HSE06 hybrid DFT predicts that triclinic Nb5FeO14 in P1 has a calculated bandgap energy of 3.40 eV.

r²SCAN+rVV10 gives TiWS4 in Cm (no spin) a ΔHf of -1.15 eV per atom.

r2SCAN meta-GGA gives rhombohedral PbTcNa2 in R3m a calculated density of 5.65 g/cc, a signed distance to the hull of all other phases (positive above) of 61 meV atom⁻¹, a cohesive energy per atom of 2.93 eV per atom and a total DOS at the Fermi energy of 0.53 per eV per atom.

r2SCAN meta-GGA gives MgPd2 in Pnma a V/N of 15.3 A^3/atom.

r2SCAN meta-GGA predicts that Sc5Ge2 in Ibam has a V/N of 20.8 A^3/atom.

r2SCAN meta-GGA gives the (01-12) face of rhombohedral Sc3Li2AsS4 in R-3m (remark: perhaps lowered by a distortion) a surface energy of 0.65 J m⁻².

r2SCAN meta-GGA predicts that orthorhombic Fe6W2C in Cmmm has a calculated bandgap energy of 0.00 eV.

r2SCAN meta-GGA gives tetragonal AgCo2Zr in P4/nmm a ΔHf of -0.04 eV per atom.

HSEsol gives Ba2Sb2Te5 in P212121 a ΔHf of -0.96 eV per atom.

r2SCAN meta-GGA gives tetragonal SnInMn4MoNb in P4/mmm a B0 of 114 GPa.

r²SCAN+U predicts that triclinic AlVO5B in P-1 (remark: the magnetic order is undecided) has a net magnetization of 0.00 μ_B/atom.

r2SCAN meta-GGA gives cubic perovskite BaMoO3 in Pm-3m a net magnetization of 0.00 μ_B/atom.

r2SCAN meta-GGA predicts that the (331) face of cubic Be4Ge5As6Po in F-43m (remark: may be polar) has a surface energy of 0.91 J m⁻².

PBEsol+DMFT at 600 K with a fixed double counting, paramagnetic gives NbFeSi in Pnma (double counting: fixed, bands: pbesol, kelvin: 600) a band gap of the paramagnetic state from DMFT of 0.0 eV, a ratio of the DMFT effective mass to the band mass of 1.30, a Sommerfeld coefficient γ per formula unit from DMFT of 8.2 mJ/(mol K²), a largest long-lived local moment along one axis in paramagnetic DMFT of 0.30 μB and a maximum root-mean-square z component of the instantaneous local moment in DMFT of 1.73 μB.

DFT (PBEsol) predicts that rhombohedral Sn2Ca in R-3m has a ΔHf of -0.50 eV per atom.

r²SCAN+U+rVV10 predicts that monoclinic Co2Sb2O5 in P2_1/c has a ΔHf of -1.31 eV per atom.

r²SCAN+rVV10 gives orthorhombic Si3PCl in Pca2_1 a V/N of 22.2 A^3/atom.

r2SCAN meta-GGA predicts that hexagonal Co4SbTe3 in P6_3/mmc has a G-modulus of 47 GPa and an elastic modulus of 119 GPa.

r2SCAN meta-GGA predicts that tetragonal Al4Co3Mn in P4/mmm has a net magnetization of 0.17 μ_B/atom.

r2SCAN meta-GGA gives triclinic Si3B22C4 in P1 a V/N of 8.2 A^3/atom.

r2SCAN meta-GGA gives monoclinic TiBaO in P2 a ΔHf of -1.86 eV per atom.

r²SCAN+rVV10 gives monoclinic TiPt2SiS6 in P2/m a calculated density of 4.93 g/cc, a signed distance to the hull of all other phases (positive above) of 68 meV atom⁻¹, a cohesive energy per atom of 4.86 eV per atom and a total DOS at the Fermi energy of 0.10 per eV per atom.

HSE06 hybrid DFT gives Tm3ScS6 in C2/m (remark: 4f levels left out) a calculated min. direct gap of 2.69 eV.

r2SCAN meta-GGA predicts that ZrNb2O5 in I-4m2 has a ΔHf of -2.93 eV per atom.